With DFT (PBE), we obtain for Au₂P₂Y (I4/mmm) (at the lattice parameters of YNi₂P₂) a (ρλ)_c of 6.862 10⁻¹⁶ Ω m². With PBE+D3(BJ), we obtain for MoS₃TeZr (P3m1) a (ρλ)_c of 327.6 10⁻¹⁶ Ω m². Calculations on Ni₂Si₂Y (I4/mmm) with DFT (PBEsol) yield a (ρλ)_c of 7.546 10⁻¹⁶ Ω m². Calculations on GeIrPd (P4/nmm) with DFT (PBE) yield a (ρλ)_c of 13.05 10⁻¹⁶ Ω m². With DFT (PBEsol), we obtain for Al₂Cu (P3̄m1) (at the lattice parameters of NiAl₂) a (ρλ)_c of 13.30 10⁻¹⁶ Ω m². With DFT (PBEsol), we obtain for RuIrGeSi (P4mm) a (ρλ)_c of 10.04 10⁻¹⁶ Ω m². With DFT (PBEsol), we obtain for PtRu₂ (P6₃/mmc) a (ρλ)_c of 5.418 10⁻¹⁶ Ω m². Calculations on C₂MoWZr (R3m) with DFT (PBE) yield a (ρλ)_c of 10.51 10⁻¹⁶ Ω m². With DFT (PBE), we obtain for AlB2-type TiB2 (P6/mmm) a (ρλ)_c of 27.44 10⁻¹⁶ Ω m². With AM05, we obtain for WC-type NNb a (ρλ)_c of 70.07 10⁻¹⁶ Ω m². With DFT (PBEsol), we obtain for PdPt₂ (P3̄m1) a (ρλ)_c of 4.047 10⁻¹⁶ Ω m². Calculations on hcp Ag (P63/mmc) with DFT (PBE) yield a (ρλ)_c of 9.012 10⁻¹⁶ Ω m². Calculations on CTaTi (P3m1) with DFT (PBEsol) yield a (ρλ)_c of 7.945 10⁻¹⁶ Ω m². Calculations on HfNi₂Si₂ (I4/mmm) with DFT (PBE) yield a (ρλ)_c of 7.371 10⁻¹⁶ Ω m². Calculations on AuBi (P4/mmm) with DFT (PBEsol) yield a (ρλ)_c of 8.966 10⁻¹⁶ Ω m². With DFT (PBE), we obtain for Hf2VCN2 (P3m1) a (ρλ)_c of 25.53 10⁻¹⁶ Ω m². With DFT (PBE), we obtain for SeV (P6₃/mmc) (at the lattice parameters of VP) a (ρλ)_c of 7.076 10⁻¹⁶ Ω m². With DFT (PBEsol), we obtain for C₂HfTaV (R3m) a (ρλ)_c of 22.26 10⁻¹⁶ Ω m². With DFT (PBE), we obtain for LaNi₂Si₂ (I4/mmm) a (ρλ)_c of 9.701 10⁻¹⁶ Ω m². Calculations on ThCr2Si2-type KNi₂Se₂ with DFT (PBE) yield a (ρλ)_c of 33.62 10⁻¹⁶ Ω m². Calculations on IrO₂ (P4₂/mnm) with DFT (PBE) yield a (ρλ)_c of 16.13 10⁻¹⁶ Ω m². Calculations on δ-Al₃Ni₂ with DFT (PBEsol) yield a (ρλ)_c of 18.31 10⁻¹⁶ Ω m². With DFT (PBE), we obtain for GeNiPt (P3m1) a (ρλ)_c of 12.09 10⁻¹⁶ Ω m². Calculations on Al₂TaTi (P4/mmm) with DFT (PBE) yield a (ρλ)_c of 10.88 10⁻¹⁶ Ω m². Calculations on NiPtRu₂ (P3m1) with DFT (PBE) yield a (ρλ)_c of 7.235 10⁻¹⁶ Ω m². Calculations on Ru₂Si₂Y (I4/mmm) with DFT (PBEsol) yield a (ρλ)_c of 9.315 10⁻¹⁶ Ω m². Calculations on Ge₂MoSi₂W (P4mm) with DFT (PBE) yield a (ρλ)_c of 37.10 10⁻¹⁶ Ω m². With DFT (PBE), we obtain for MoRu (P3m1) a (ρλ)_c of 14.29 10⁻¹⁶ Ω m². With DFT (PBEsol), we obtain for hcp Sc (P63/mmc) a (ρλ)_c of 5.060 10⁻¹⁶ Ω m². Calculations on C₃Hf₂Ti (P3̄m1) with DFT (PBEsol) yield a (ρλ)_c of 23.04 10⁻¹⁶ Ω m². Calculations on Al₃Cu₂ (R3̄m) with DFT (PBEsol) yield a (ρλ)_c of 13.26 10⁻¹⁶ Ω m². Calculations on AuCuSn (I4/mmm) with DFT (PBE) yield a (ρλ)_c of 14.98 10⁻¹⁶ Ω m².